DFT results

[r²SCAN with HSE06 band edges] tetragonal Sr2GaTaO6 (strontium gallium tantalum oxide) (I4/m, no. 87), vacancy on the tantalum sublattice (V_Ta): (2+/3+) charge transition level above the VBM = 1.13 eV, (2+/3+) charge transition level below the CBM = 4.54 eV, (1-/0) charge transition level above the VBM = 1.70 eV, (1-/0) charge transition level below the CBM = 3.96 eV, (4-/1-) charge transition level above the VBM = 1.93 eV, (4-/1-) charge transition level below the CBM = 3.74 eV
[r²SCAN] orthorhombic Sc5In2Te2 (scandium indium telluride) (Cmce, no. 64), (110) slab, terminated by Sc over Sc and In: E_vac − E_F = 3.18 eV
[r²SCAN] MgAl4O7 (C2/c), (100) surface, ending in O over Al, from the bulk band edges: ionization potential (IP) = 7.93 eV
[r²SCAN with HSE06 band edges] tetragonal Hf2Pd2AlSb (hafnium palladium aluminum antimonide) (I-42d, no. 122), carbon-on-antimony substitution (C_Sb): (1-/0) charge transition level above the VBM = 0.05 eV, (1-/0) charge transition level below the CBM = 0.64 eV